Compound & Space group & System & Method & Remark & Workfunction [eV] \\
\hline
Y2RhPd & Fm-3m & (110) surface, 4.8 Å film & mBEEF & doubtful & 3.13 \\